Calculated properties

Calculations on the (10-11) surface of Ba7Sn(BO3)6 in R-3 (ending in Ba over 2 O, from the bulk band edges) with r2SCAN yield an E$_{vac}$ − E$_{VBM}$ of 4.20 eV.
Calculations on the (111) face of cubic ZrOS (outermost layer 3 O, subsurface Zr, from the bulk band edges) with r2SCAN yield an E$_{vac}$ − E$_{VBM}$ of 6.34 eV.
With HSE06, we obtain for the (110) face of Ag$_2$GaAlTe$_4$ in I-4 (outermost layer Te, subsurface AgGa, from the bulk band edges) an E$_{vac}$ − E$_{VBM}$ of 5.50 eV.
With r2SCAN, we obtain for the (110) face of Sr$_3$Zr$_2$O$_7$ in I4/mmm (outermost layer half a plane of O, subsurface Sr$_3$Zr$_2$O$_3$, from the bulk band edges) an E$_{vac}$ − E$_{VBM}$ of 5.88 eV.
With HSE06, we obtain for the (010) face of C$_{12}$H$_{10}$MgO$_5$S in C2/c (outermost layer S, subsurface 2 O, from the bulk band edges) an E$_{vac}$ − E$_{VBM}$ of 6.19 eV.
Calculations on the (001) face of Sm$_2$Ta$_2$O$_7$Cl$_2$ in C2/m (outermost layer half a plane of O, subsurface Cl, from the bulk band edges) with r2SCAN (remark: 4f levels left out) yield an E$_{vac}$ − E$_{VBM}$ of 8.86 eV.
Calculations on the (11-20) face of ordered Sn$_{0.125}$Ge$_{0.875}$Te in R3m (outermost layer half a plane of Ge$_4$Te$_4$, subsurface SnGe$_3$Te$_4$, from the bulk band edges) with r2SCAN+rVV10 yield an E$_{vac}$ − E$_{VBM}$ of 4.41 eV.
With r2SCAN, we obtain for the (11-1) face of Zn$_2$Ge$_2$AsP$_3$ in C2 (outermost layer ZnGeP$_2$, subsurface ZnGeAsP, from the bulk band edges) an E$_{vac}$ − E$_{VBM}$ of 5.38 eV.
With r2SCAN, we obtain for the (110) surface of B2AsP in P-4m2 (ending in half a plane of B over AsP, from the bulk band edges) an E$_{vac}$ − E$_{VBM}$ of 4.83 eV.
With HSE06, we obtain for the (100) face of ReOF$_4$ in C2/c (outermost layer half a plane of F, subsurface F, 2 F, Re, OF, Re and OF, from the bulk band edges) an E$_{vac}$ − E$_{VBM}$ of 8.61 eV.
With HSE06, we obtain for the (1-11) face of BaSb$_2$F$_{12}$ in P-1 (outermost layer F, subsurface F and F, from the bulk band edges) an E$_{vac}$ − E$_{VBM}$ of 11.74 eV.
With r2SCAN+rVV10, we obtain for the (0001) face of ordered W$_{0.75}$Mo$_{0.25}$Se$_2$ in P-6m2 (outermost layer Se, subsurface W, Se, Se and Mo, from the bulk band edges) an E$_{vac}$ − E$_{VBM}$ of 5.05 eV.
With r2SCAN+U, we obtain for the (121) face of TmFeO$_3$ in Pnma (outermost layer O, subsurface 2 O, O and O, from the bulk band edges) (remark: 4f levels left out) an E$_{vac}$ − E$_{VBM}$ of 6.68 eV.
With HSE06, we obtain for the (0001) face of CaCO$_3$ in P321 (outermost layer half a plane of Ca, subsurface CO$_3$, from the bulk band edges) an E$_{vac}$ − E$_{VBM}$ of 6.73 eV.
With r2SCAN+rVV10, we obtain for the (100) face of CH$_5$B$_9$Br$_5$Cs in P4/nmm (outermost layer H, subsurface 2 Br and B, from the bulk band edges) an E$_{vac}$ − E$_{VBM}$ of 6.85 eV.
Calculations on the (010) surface of FeSeS in Pmn21 (ending in Se over Fe, from the bulk band edges) with HSE06 yield an E$_{vac}$ − E$_{VBM}$ of 5.36 eV.